Computed values

* amorphous SiO2 surface with Si-CH3 species at an areal density of 4.1 nm⁻², C atom (in C11H20O2; bonded to 4 C; one of 2 alike) of reacted 2,2,6,6-tetramethyl-3,5-heptanedione (enol) (turned into C12H23O2 (with CH3 from the slab, on Si)), coverage 0.34 per nm²: HSE06 ΔSCF on r²SCAN+rVV10 geometries (remark: not checked against measurements; one small patch, and a learned potential made the glass; other products may be lower) core-level C 1s binding-energy shift (relative to C bonded to 4 C in gaseous Hthd, 1.51, 1.53, 1.54 and 1.54 Å from its heavy neighbours) -1.27 eV